Simulation summary

## a-HfO2 with a surface OH coverage of 6.7 per nm², full inhibitor layer of phenylphosphonic acid (bound by PhPO3H2 + OH* → PC6H5O3* + H* + H2O), 1.19 nm² cell, 3.3 molecules per nm²
optB88-vdW//r2SCAN+rVV10 results
remark: r2SCAN+rVV10 missed its lab check on layers' densities and losses; one patch of a glass that a learned potential made; the first product reacted further
average ΔE of reaction per molecule: -1.73 eV
adsorption reaction energy of the weakest-bound molecule in the layer (negative = exothermic): -1.16 eV

## a-SiO2 with a surface OH coverage of 4.1 per nm², full inhibitor layer of p-toluidine (bound by toluidine + OH* → C7H8N* + H2O), 1.45 nm² cell, 3.4 molecules per nm²
r2SCAN+rVV10 results
remark: this method missed its lab check on layers' densities and losses; one patch of a glass that a learned potential made; the full layer is unfavourable at 200 °C and 100 Pa; the slab has a lower form; this layer may not form
average ΔE of reaction per molecule: 0.14 eV
adsorption reaction energy of the weakest-bound molecule in the layer (negative = exothermic): 0.08 eV